Computed values

gaseous [MnBr2]2
functional: ωB97M-V//PBE0-D3(BJ)
remark: spin-contaminated; a ground state's spin is unsure
energy of the undecet relative to the singlet: 6.5 kJ/mol